{"formula": "(100) Pd6SiZn surface", "sg": "I4/mmm, No. 139", "case": "film 4.0 angstroms in thickness", "xc": "r2SCAN", "work function Φ [eV]": 4.91}
{"formula": "(110) AuGa2LaPt surface", "sg": "P4/nmm, No. 129", "case": "film 8.7 angstroms in thickness", "xc": "r2SCAN", "work function Φ [eV]": 3.94}